Computed values

Q: What does r²SCAN+rVV10 give for a bilayer of GaSe-type GaInSe2 (Se-Ga-In-Se from the bottom) in AbbA BaaB stacking (sites lettered from the bottom, anions in capitals) (remark: not checked against measurements)?
A: The valence-band maximum (VBM) energy referenced to the upper vacuum level, at a fraction 0.18 of the path from Γ to K is -6.099 eV, the layer-projected weight of the valence band maximum (VBM) on layer 1 from the bottom is 33 %, the layer-projected weight of the valence band maximum (VBM) on layer 2 from the bottom is 67 %, the conduction band minimum at Γ relative to the top vacuum level is -4.614 eV, the proportion of the conduction-band-edge state localised in layer 1 from the bottom is 71 % and the proportion of the conduction-band-edge state localised in layer 2 from the bottom is 29 %.

Task: estimate the r²SCAN+rVV10 result for 2L MoSSe (SMoSe–SeMoS, AbA BcB stacking) (under a vertical pressure of 8 GPa, sites lettered from the bottom, anions in capitals) (remark: not checked against measurements).
Answer: zone-center VBM energy with the top-side vacuum level set to zero -5.733 eV, layer-projected weight of the valence band maximum (VBM) on layer 1 from the bottom 44 %, layer-projected weight of the valence band maximum (VBM) on layer 2 from the bottom 56 %, conduction band minimum at K relative to the top vacuum level -4.753 eV, proportion of the conduction-band-edge state localised in layer 1 from the bottom 100 % and proportion of the conduction-band-edge state localised in layer 2 from the bottom 0.00 %

Q: What does rev-vdW-DF2 with spin-orbit coupling give for a bilayer of GaSe-type Ga2SSe (Se-Ga-Ga-S from the bottom) on ZrS2 in AbC AbbA stacking (sites lettered from the bottom, anions in capitals, strained to a common lattice) (remark: not checked against measurements)?
A: The valence-band maximum (VBM) energy referenced to the upper vacuum level, at a fraction 0.21 of the path from Γ to K is -6.220 eV, the layer-projected weight of the valence band maximum (VBM) on layer 1 from the bottom is 12 %, the layer-projected weight of the valence band maximum (VBM) on layer 2 from the bottom is 88 %, the E_CBM(M) − E_vac (top side) is -5.638 eV, the proportion of the conduction-band-edge state localised in layer 1 from the bottom is 99 % and the proportion of the conduction-band-edge state localised in layer 2 from the bottom is 1 %.

Task: estimate the HSE06 on r²SCAN+rVV10 geometries result for bilayer ZnCl₂ with CdI₂-type layers in parallel AbC BcA registry (sites lettered from the bottom, anions in capitals) (remark: not checked against measurements).
Answer: top of the valence band at 0.22 of the distance from Γ to M referred to the vacuum level above -8.751 eV, layer-projected weight of the valence band maximum (VBM) on layer 1 from the bottom 50 %, layer-projected weight of the valence band maximum (VBM) on layer 2 from the bottom 50 %, conduction band minimum at Γ relative to the top vacuum level -2.719 eV, proportion of the conduction-band-edge state localised in layer 1 from the bottom 50 % and proportion of the conduction-band-edge state localised in layer 2 from the bottom 50 %

Task: estimate the r²SCAN+rVV10 result for a stack of two identically oriented MoSi₂N₄ monolayers in the AbBcBbA BcCaCcB arrangement (under a vertical pressure of 4 GPa, sites lettered from the bottom, anions in capitals) (remark: not checked against measurements).
Answer: zone-center VBM energy with the top-side vacuum level set to zero -5.119 eV, layer-projected weight of the valence band maximum (VBM) on layer 1 from the bottom 95 %, layer-projected weight of the valence band maximum (VBM) on layer 2 from the bottom 5 %, conduction band minimum at K relative to the top vacuum level -3.524 eV, proportion of the conduction-band-edge state localised in layer 1 from the bottom 0.00 % and proportion of the conduction-band-edge state localised in layer 2 from the bottom 100 %

Task: estimate the optB86b-vdW result for a bilayer of GaSe-type GaInTe2 (Te-Ga-In-Te from the bottom) on GaSe-type GaInTe2 (Te-In-Ga-Te from the bottom) in AbbA BccB stacking (sites lettered from the bottom, anions in capitals) (remark: not checked against measurements).
Answer: VBM relative to the vacuum level above -5.204 eV and vacuum-aligned CBM (top-side vacuum reference) -4.373 eV

Q: What does DFT (LDA) give for 4L GaS (stacking sequence AbbA CaaC BccB CbbC, from the bottom) (sites lettered from the bottom, anions in capitals) (remark: not checked against measurements)?
A: The VBM relative to the vacuum level above is -5.792 eV and the vacuum-aligned CBM (top-side vacuum reference) is -4.191 eV.

Q: What does optB86b-vdW give for an antiparallel bilayer of CdI2-type ZnCl2 on HfS2 in AbC BaC stacking (sites lettered from the bottom, anions in capitals, strained to a common lattice) (remark: not checked against measurements)?
A: The VBM relative to the vacuum level above is -6.362 eV and the vacuum-aligned CBM (top-side vacuum reference) is -5.290 eV.